First-principles data

Q: What does r²SCAN-D4//ωB97X-D3(BJ) give for the gas-phase ion-pair formation e⁻ + TiCpCl3 → TiCpCl2⁺ + Cl⁻ + e⁻ (remark: not checked against measurements)?
A: The Eth (thermochemical, 0 K) is 7.83 eV.

Q: What does ωB97M-V//ωB97X-D3(BJ) give for the gas-phase EI fragmentation pathway CoF2(OH) + e⁻ → CoF(OH) + F⁺ + 2e⁻ (remark: not checked against measurements)?
A: The Eth (thermochemical, 0 K) is 20.47 eV.

Q: What does r²SCAN-D4//ωB97X-D3(BJ) give for the gas-phase EI fragmentation pathway TiF(NH2) + e⁻ → Ti(NH2) + F⁺ + 2e⁻ (remark: not checked against measurements)?
A: The Eth (thermochemical, 0 K) is 24.05 eV.

Q: What does B2GP-PLYP-D3(BJ)//ωB97X-D3(BJ) give for the gas-phase dissociative ionization e⁻ + BCl(NEt2) → BCl⁺ + NEt2 + 2 e⁻ (remark: not checked against measurements)?
A: The Eth (thermochemical, 0 K) is 13.50 eV.